[HSE] iron titanium telluride (FeTiTe2) (space group #53): calculated VBM–CBM gap = 0.00 eV
[r²SCAN] strontium europium vanadium oxide (Sr2EuV2O8) (space group #166): spin splitting between the valence band edges = 3.85 eV, fully spin-polarised energy range at the bottom of the conduction band = 0.15 eV